harmonic transition-state theory on r²SCAN+rVV10//rev-vdW-DF2 predicts that the reaction HCOOH* + F* → HCOO* + HF* on the Ir(211) surface (remark: the same calculation in rev-vdW-DF2 missed its lab check on barriers; a lower minimum than the products' lies just after the saddle; the saddle is mainly another motion than the bond's breaking) has a 300 °C reverse rate constant per site at unit coverages, log10(k/s⁻¹) of 8.7.
harmonic transition-state theory on optB88-vdW//rev-vdW-DF2 predicts that the reaction MoH(Cp)* → MoH* + (Cp)* on Si-terminated tetragonal MoSi2(112) (remark: the same calculation in rev-vdW-DF2 missed its lab check on barriers; the surface itself rearranges; no saddle, and the path may rise further) has a 300 °C reverse rate constant per site at unit coverages, log10(k/s⁻¹) of 13.0.
harmonic transition-state theory on RPBE//rev-vdW-DF2 gives the reaction Mo((CH3)3CN)(NH)* → Mo((CH3)3CNH)N* on Mo/N-terminated β-Mo2N(001) a log10 of the reverse rate coefficient in s⁻¹ at 300 °C of -6.5.
harmonic transition-state theory on rev-vdW-DF2 predicts that Al(CH3)I2(a) → Al(CH3)I(a) + I(a) on the Mo(110) facet (remark: this method missed its lab check on barriers; an adsorbate has partly split; a pose with a barely broken bond is lower; the path may not begin at the reactant's pose) has a 300 °C reverse rate constant per site at unit coverages, log10(k/s⁻¹) of -17.5.
harmonic transition-state theory on r²SCAN+rVV10//rev-vdW-DF2 predicts that the elementary step hfac* + NH3* → H(hfac)* + NH2* over Ru(0001) (Hhfac: hexafluoroacetylacetone (enol), hfac: hexafluoroacetylacetonate) (remark: the same calculation in rev-vdW-DF2 missed its lab check on barriers) has a 300 °C reverse rate constant per site at unit coverages, log10(k/s⁻¹) of 8.4.
harmonic transition-state theory on rev-vdW-DF2 gives SiBr* → Br* + Si* on the Si-terminated C54-TiSi2(111) surface (remark: this method missed its lab check on barriers; the surface itself rearranges) a 300 °C reverse rate constant per site at unit coverages, log10(k/s⁻¹) of 9.9.
harmonic transition-state theory on RPBE//rev-vdW-DF2 predicts that the reaction SiH3CH2CHCH2* → CH2CHCH2* + SiH3* on Si-terminated IrSi(011) (axes b < a < c) (remark: it probably has a faster way to split) has a 300 °C reverse rate constant per site at unit coverages, log10(k/s⁻¹) of -9.7 and a log10 of the reactive uptake coefficient per gas-surface collision at T = 300 °C of -17.3.
harmonic transition-state theory on rev-vdW-DF2 gives Zn(C2H5)F* → ZnF* + C2H5* on W(110) (remark: this method missed its lab check on barriers; no saddle, as the path falls straight to the products; further bonds break past the saddle) a 300 °C reverse rate constant per site at unit coverages, log10(k/s⁻¹) of 7.6 and a log10 of the reactive uptake coefficient per gas-surface collision at T = 300 °C of 0.0.
harmonic transition-state theory on r²SCAN+rVV10//rev-vdW-DF2 gives SiCl2OC(CH3)(CHC(CH3)(O))(a) → acac(a) + SiCl2(a) on NiSi (111) with Ni/Si termination (acac: acetylacetonate) (remark: the same calculation in rev-vdW-DF2 missed its lab check on barriers) a 300 °C reverse rate constant per site at unit coverages, log10(k/s⁻¹) of 4.1.
harmonic transition-state theory on r²SCAN+rVV10//rev-vdW-DF2 predicts that CHC(C)O* → CCO* + CH* on Rh(211) precovered with 16.9 O atoms/nm² (cell cross-section 1.07 nm^2) (remark: the same calculation in rev-vdW-DF2 missed its lab check on clean surfaces' barriers; the surface itself rearranges; an adsorbed state may be short-lived; the layer rearranges into a lower form than its reference; the layer has a lower arrangement that the search missed; the energy of spin polarization is rev-vdW-DF2's; the layer rearranges into a higher form than its reference, and a lower one may exist; may include a further rebuilding of the surface; the layer is metastable; the slab's lower magnetic state isn't used) has a 300 °C reverse rate constant per site at unit coverages, log10(k/s⁻¹) of -2.5.
harmonic transition-state theory on optB88-vdW//rev-vdW-DF2 gives the reaction H2* → 2 H* on Al-terminated RuAl(100) precovered with 7.4 Al per nm² (cell cross-section 1.07 nm^2) (remark: the same calculation in rev-vdW-DF2 missed its lab check on clean surfaces' barriers) a 300 °C reverse rate constant per site at unit coverages, log10(k/s⁻¹) of 7.3 and a log10 of the reactive uptake coefficient per gas-surface collision at T = 300 °C of -7.1.
harmonic transition-state theory on rev-vdW-DF2 gives splitting of chemisorbed W(OH)F4 into adsorbed WOF4 and a hydrogen adatom on Si-terminated WSi2(112) with the tetragonal structure (remark: this method missed its lab check on barriers; a lower minimum than the products' lies just after the saddle) a 300 °C reverse rate constant per site at unit coverages, log10(k/s⁻¹) of 2.1.
harmonic transition-state theory on rev-vdW-DF2 gives SiH2Cl2* → SiHCl2* + H* on Co-precovered Co/Si-terminated CoSi(100) (20.5 Co/nm²) (cell cross-section 1.17 nm^2) (remark: this method missed its lab check on clean surfaces' barriers; an adsorbed state may be short-lived; the saddle is mainly another motion than the bond's breaking; further bonds break past the saddle) a 300 °C reverse rate constant per site at unit coverages, log10(k/s⁻¹) of -7.3.
harmonic transition-state theory on RPBE//rev-vdW-DF2 predicts that Al(CH3)3* → Al(CH3)2* + CH3* on Cu(111) (remark: only an estimate, as no saddle converged) has a 300 °C reverse rate constant per site at unit coverages, log10(k/s⁻¹) of 10.9 and a log10 of the reactive uptake coefficient per gas-surface collision at T = 300 °C of -8.3.
harmonic transition-state theory on r²SCAN+rVV10//rev-vdW-DF2 gives the reaction NH2* + O* → NH* + OH* on the Al/Ni-terminated NiAl(110) surface (remark: the same calculation in rev-vdW-DF2 missed its lab check on barriers) a 300 °C reverse rate constant per site at unit coverages, log10(k/s⁻¹) of 5.6.